First-principles data

We ran B3LYP-D4/C-PCM with no outer waters on [Zr(C3H6NO3)(OH)3(H2O)] in water (distorted octahedral, singlet, ligand bound by 1 amine N and 1 carboxyl O, protonated at alcohol O; ligand, in any protonation state: L-serinate) and found that its bond distance d(O–H) for the H with the most positive atomic charge is 0.970 Å, its zero-point energy is 430.5 kJ mol⁻¹ and its Zr coordination number is 6.

We ran B3LYP-D4/C-PCM with no outer waters on [ReO2(C6H6O7)(OH)(H2O)] in water (distorted octahedral, singlet, ligand bound by 1 alcohol O and 1 carboxyl O, protonated at carboxyl O ×2; ligand, in any protonation state: citrate) and found that its bond distance d(O–H) for the H with the most positive atomic charge is 0.977 Å, its zero-point energy is 465.5 kJ mol⁻¹ and its Re coordination number is 6.

We ran B3LYP-D4/C-PCM with no outer waters on [Au(HSO4)(H2O)] in water (linear, singlet, ligand bound by 1 sulfuryl O, protonated at sulfuryl O; ligand, in any protonation state: sulfate) and found that its bond distance d(O–H) for the H with the most positive atomic charge is 0.975 Å, its zero-point energy is 140.0 kJ mol⁻¹ and its Au coordination number is 2.

We ran B3LYP-D4/C-PCM with no outer waters on [ReO3(C3H3O4)(H2O)2] in water (distorted octahedral, singlet, ligand bound by 1 carboxyl O, protonated at carboxyl O; ligand, in any protonation state: malonate) and found that its bond distance d(O–H) for the H with the most positive atomic charge is 0.978 Å, its zero-point energy is 336.4 kJ mol⁻¹ and its Re coordination number is 6.

We ran B3LYP-D4/C-PCM with no outer waters on [Ca(C10H12N2O8)(H2O)2]²⁻ dissolved in water (dodecahedral, singlet, ligand bound by 2 amine N and 4 carboxyl O; ligand, in any protonation state: ethylenediaminetetraacetate) and found that its bond distance d(O–H) for the H with the most positive atomic charge is 0.970 Å, its zero-point energy is 743.1 kJ mol⁻¹ and its Ca coordination number is 8.

When [Pb(C6H4O2)(OH)]⁻ in aqueous solution (distorted trigonal pyramidal, singlet, ligand bound by 2 phenolic O; ligand, in any protonation state: catecholate) is calculated with B3LYP-D4/C-PCM with no outer waters, the bond distance d(O–H) for the H with the most positive atomic charge is 0.970 Å, the zero-point energy is 254.2 kJ mol⁻¹ and the Pb coordination number is 3.

We ran B3LYP-D4/C-PCM with no outer waters on [Ce(NO3)(H2O)7]²⁺ dissolved in water (capped square antiprismatic, doublet, ligand bound by 2 O; ligand, in any protonation state: nitrate) and found that its bond distance d(O–H) for the H with the most positive atomic charge is 0.971 Å, its zero-point energy is 475.1 kJ mol⁻¹ and its Ce coordination number is 9.

When [WOCl(OH)4]²⁻ dissolved in water (octahedral, S = 1/2) is calculated with B3LYP-D4/C-PCM with no outer waters, the bond distance d(O–H) for the H with the most positive atomic charge is 0.971 Å, the zero-point energy is 143.1 kJ mol⁻¹ and the W coordination number is 6.

When [TiO(C5H7O2)2(H2O)] in water (distorted octahedral, singlet, ligand bound by 4 carbonyl O; ligand, in any protonation state: acetylacetonate) is calculated with B3LYP-D4/C-PCM with no outer waters, the bond distance d(O–H) for the H with the most positive atomic charge is 0.969 Å, the zero-point energy is 658.5 kJ mol⁻¹ and the Ti coordination number is 6.

We ran B3LYP-D4/C-PCM with no outer waters on [Ru(C2H4NO2)2(H2O)2] in water (octahedral, singlet, ligand bound by 2 amine N and 2 carboxyl O; ligand, in any protonation state: glycinate) and found that its bond distance d(O–H) for the H with the most positive atomic charge is 0.970 Å, its zero-point energy is 504.3 kJ mol⁻¹ and its Ru coordination number is 6.

When [Sr(C6H4O2)(OH)(H2O)6]⁻ in aqueous solution (distorted capped square antiprismatic, singlet, ligand bound by 2 phenolic O; ligand, in any protonation state: catecholate) is calculated with B3LYP-D4/C-PCM with no outer waters, the bond distance d(O–H) for the H with the most positive atomic charge is 0.970 Å, the zero-point energy is 628.6 kJ mol⁻¹ and the Sr coordination number is 9.